Calculated properties

r2SCAN shifted to the HSE06 gap gives LiCm(CN2)2 (P21/m) a refractive index extrapolated to infinite wavelength of 2.08, a high-frequency dielectric constant of 4.34, an optical constant n at 589 nm of 2.14, an optical anisotropy Δn in the long-wavelength limit of 0.436, a Δn at 589 nm of 0.478 and a V-number of 26.
r2SCAN shifted to the HSE06 gap gives K2CrO3(SO4) (P21/c) a refractive index extrapolated to infinite wavelength of 1.72, a high-frequency dielectric constant of 2.98, an optical constant n at 589 nm of 1.77, an optical anisotropy Δn in the long-wavelength limit of 0.062, a Δn at 589 nm of 0.065 and a V-number of 24.
r2SCAN shifted to the HSE06 gap predicts that Np2ClF5 (Immm) has a refractive index extrapolated to infinite wavelength of 1.70, a high-frequency dielectric constant of 2.90, an optical constant n at 589 nm of 1.72, an optical anisotropy Δn in the long-wavelength limit of 0.065, a Δn at 589 nm of 0.073 and a V-number of 47.
r2SCAN+U shifted to the HSE06 gap predicts that double perovskite Ca2CoTeO6 has a refractive index extrapolated to infinite wavelength of 1.95, a high-frequency dielectric constant of 3.79, an optical constant n at 589 nm of 1.99, an optical anisotropy Δn in the long-wavelength limit of 0.009, a Δn at 589 nm of 0.009 and a V-number of 32.
r2SCAN+rVV10 shifted to the HSE06 gap gives CsMgInAs2 (C2/m) a refractive index extrapolated to infinite wavelength of 2.75, a high-frequency dielectric constant of 7.55, an optical constant n at 589 nm of 3.05, an optical anisotropy Δn in the long-wavelength limit of 0.238, a Δn at 589 nm of 0.279 and a direct absorption onset at α = 1 μm⁻¹ of 1.45 eV.
r2SCAN+rVV10 shifted to the HSE06 gap predicts that YAlTe3 (Ama2) has a refractive index extrapolated to infinite wavelength of 2.65, a high-frequency dielectric constant of 7.00, an optical constant n at 589 nm of 3.09, an optical anisotropy Δn in the long-wavelength limit of 0.140, a Δn at 589 nm of 0.309 and a direct absorption onset at α = 1 μm⁻¹ of 2.08 eV.
r2SCAN shifted to the HSE06 gap predicts that Tl2Ag2ZrS4 (C2/m) has a refractive index extrapolated to infinite wavelength of 2.98, a high-frequency dielectric constant of 8.87, an optical constant n at 589 nm of 3.47, an optical anisotropy Δn in the long-wavelength limit of 0.187, a Δn at 589 nm of 0.452 and a direct absorption onset at α = 1 μm⁻¹ of 1.60 eV.
r2SCAN+rVV10 shifted to the HSE06 gap predicts that C30H30N8O6 (P-1) has a refractive index extrapolated to infinite wavelength of 1.82, a high-frequency dielectric constant of 3.30, an optical constant n at 589 nm of 1.90, an optical anisotropy Δn in the long-wavelength limit of 0.556, a Δn at 589 nm of 0.695 and a V-number of 12.
r2SCAN+rVV10 shifted to the HSE06 gap predicts that AgBr2Cl5 (P1) has a refractive index extrapolated to infinite wavelength of 2.28, a high-frequency dielectric constant of 5.19, an optical constant n at 589 nm of 2.50, an optical anisotropy Δn in the long-wavelength limit of 1.036, a Δn at 589 nm of 1.360 and a direct absorption onset at α = 1 μm⁻¹ of 2.70 eV.
r2SCAN+U+rVV10 shifted to the HSE06 gap predicts that Cr3SBr7 (P3m1) has a refractive index extrapolated to infinite wavelength of 2.28, a high-frequency dielectric constant of 5.18, an optical constant n at 589 nm of 2.46, an optical anisotropy Δn in the long-wavelength limit of 0.132, a Δn at 589 nm of 0.178 and a direct absorption onset at α = 1 μm⁻¹ of 2.78 eV.
r2SCAN shifted to the HSE06 gap + spin-orbit coupling predicts that Na4PbF6 (Cmcm) has a refractive index extrapolated to infinite wavelength of 1.54, a high-frequency dielectric constant of 2.38, an optical constant n at 589 nm of 1.56, an optical anisotropy Δn in the long-wavelength limit of 0.031, a Δn at 589 nm of 0.033 and a V-number of 37.
r2SCAN+rVV10 shifted to the HSE06 gap gives H5BNCl (Cmc21) a refractive index extrapolated to infinite wavelength of 1.61, a high-frequency dielectric constant of 2.58, an optical constant n at 589 nm of 1.62, an optical anisotropy Δn in the long-wavelength limit of 0.042, a Δn at 589 nm of 0.044 and a V-number of 59.